OsO4 [I-42m] | r2SCAN+rVV10 | electric field gradient (EFG) V_zz at osmium nuclei 1.44 ×10²¹ V/m² | η of the EFG at Os 0.00 | Os quadrupolar coupling constant C_Q (absolute value) 29.9 MHz | frequency of the uppermost Os NQR line 14.9 MHz
TaMn4Ir [F-43m] | r2SCAN meta-GGA | θ_CW -2270 K